First-principles data

crystal; symmetry; case; method; remark; result
Mg2CuAgSb2; I-4c2, tetragonal; -; r2SCAN; -; "ρ_calc 6.12 g/cm^3; crystal binding energy relative to isolated atoms 2.81 eV per atom"
CsNiO2; I-42d; double counting: following, bands: r2scan, kelvin: 600, wavelength: 633; r2SCAN+DMFT at 600 K with no U on the anions; as a metal, which may be false; "paramagnetic band gap in the DMFT optical calculation 0.0 eV; R(633 nm) from DMFT 49 %; DMFT-calculated linear absorption coefficient for 633 nm light 36.8 per μm; DMFT optical spectral weight below 0.5 eV relative to band theory 88 %; α_sol (flat metal surface, DMFT) 55 %; DMFT-calculated visible light transmission (VLT) through a 10 nm metal layer 76 %"
Mo2Pt; Cmcm; (111) surface; r2SCAN; -; E_surf 2.31 J/m2
Zr8Re; C2/m, monoclinic; -; r2SCAN; -; atomic volume 22.3 Å³ per atom
YGaO3; P6_3cm, hexagonal; -; a learned potential, quasi-harmonic to first order, on a structure that the potential relaxed and DFT didn't; -; thermal expansion coefficient along the c axis at room temperature from a machine-learned potential -1.0 10⁻⁶/K
CoAl(BO3)2; P2/c, monoclinic; -; r2SCAN+U; -; atomic volume 7.9 Å³ per atom
MgAl3SiN5; P21; -; r2SCAN+rVV10; -; formation enthalpy -1.57 eV per atom
Pb4Zr3TiO12; R3m; (10-11) surface; r2SCAN; -; E_surf 1.02 J/m2
zinc-blende BP; F-43m; carriers: both; PBEsol, with the gap widened to HSE06's; -; "high-frequency dielectric constant with the band gap corrected to the HSE06 value 8.3; static dielectric constant ε_0 with a scissor correction to the HSE06 gap 8.4"
Pb2ZrTiO6; P4mm, tetragonal; -; HSE06; -; "calculated direct gap E_g^dir 3.97 eV; calculated band gap with SOC 3.19 eV; ρ_calc 7.81 g/cm^3; decomposition energy ΔE_d (compound minus competing phases) 29 meV/atom"
SnONH; P2_1/m, monoclinic; temperature: 300; Boltzmann equation in the hybrid HSE06+D3; -; "mean phonon thermal conductivity at room temperature from Boltzmann transport with the HSE06 hybrid functional 38.27 W/m·K; κ_L along the lowest-κ direction at room temperature (HSE06, BTE) 13.87 W/m·K; κ_L,max/κ_L,min at room temperature (HSE06, BTE) 3.80; average phonon linewidth as a percentage of frequency at room temperature from a BTE calculation at the HSE06 level 1.05 %; fractional contribution of the wave-like channel to κ_ph at room temperature (BTE, HSE06 force constants) 0.45 %"
KUS3; Pnma; -; HSE06; -; "calculated direct gap E_g^dir 2.13 eV; calculated band gap with SOC 1.89 eV"
TaSi2P4; P-3m1; -; r2SCAN+D4; -; net magnetization 0.00 Bohr magnetons per atom
zinc-blende BePo; F-43m; temperature: 600, bands: hse06, carriers: electrons, doping: 19; r2SCAN's bands fitted to HSE06's (with spin-orbit coupling); -; SOC-included HSE06 gap of the input bands 1.40 eV
Mg6Be24Se25S5; Pm, monoclinic; -; r2SCAN+rVV10; -; formation enthalpy -1.06 eV per atom
CdIn; I41/a; (301) surface; r2SCAN; -; vacuum work function 3.97 eV
Cu3Si2; R-3c, rhombohedral; -; r2SCAN; -; formation enthalpy 0.19 eV per atom
GaSn2Ge2; I-4, tetragonal; -; r2SCAN+rVV10; -; formation enthalpy 0.08 eV per atom
Sc2O2S; P6_3/mmc, hexagonal; -; DD-r2SCANH; -; E_g^dir − E_g (DD-r2SCANH) 0.64 eV
Rb4LiSn8TeI3Br8Cl8; P1, triclinic; -; HSEsol; -; atomic volume 34.0 Å³ per atom
Mg3CdPo4; I-42m; -; r2SCAN+rVV10; -; "κ_L along a at room temperature (BTE, r2SCAN) 3.01 W/m·K; lattice thermal cond. κ_latt ∥ b (T = 300 K, r2SCAN, Boltzmann eq.) 3.01 W/m·K; lattice thermal conductivity along [001] at room temperature obtained by solving the BTE with r2SCAN force constants 2.99 W/m·K; phonon mean free path at 50% cumulative lattice thermal conductivity at room temperature (BTE, r2SCAN) 154.8 nm; average LTC at room temperature excluding isotope scattering, from r2SCAN Boltzmann transport calculations 3.02 W/m·K; Γ_4ph/Γ_total of heat-carrying phonons (r2SCAN+vdW, 300 K) 29 %"
KSi3As3; Cmc2_1, orthorhombic; -; r2SCAN+rVV10; -; atomic volume 25.5 Å³ per atom
La2Rh3Al9; Cmcm, orthorhombic; -; r2SCAN; -; compression modulus 116 GPa
BaAl2Ge2(001) surface; I4/mmm, tetragonal; -; r2SCAN; -; E_surf 0.53 J/m2